First-principles data

- cubic CuBC4N4 (P-43m, cubic): DFT-r2SCAN mass density 1.90 g/cm3, decomposition energy ΔE_d (compound minus competing phases) 492 meV atom⁻¹, cohesive energy 5.76 eV per atom [experiment: density = 1.94 g/cm³ (experimental density, not X-ray)]